DFT results

formula & theory & remark & result \\
\hline
gas-phase silylation ScCp3 + SiH4 → Sc(SiH3)Cp2 + CpH & PW6B95-D3(BJ)//ωB97X-D3(BJ) & not checked against measurements & enthalpy change of the reaction at 298 K 112.3 kJ/mol \\
the gas-phase ligand exchange ZrF4 + Si2H6 → ZrHF3 + SiH3SiH2F & PBE0-D3(BJ)//ωB97X-D3(BJ) & not checked against measurements & enthalpy change of the reaction at 298 K 107.2 kJ/mol \\
gas-phase reaction BH2OCH(CH2N(CH3)2)(CH3) → BH2OCHCH2N(CH3)2 + CH3 & optB88-vdW//PBE0-D3(BJ) & not checked against measurements & reaction enthalpy Δ$_r$H at T = 298 K 326.3 kJ/mol \\
gas-phase reaction between MoCl$_5$ and atomic H yielding MoCl$_4$ and HCl by abstraction & CCSD(T)//ωB97X-D3(BJ) & the same calculation in ωB97M-V missed its lab check on transition metals' reaction enthalpies & enthalpy change of the reaction at 298 K -253.8 kJ/mol \\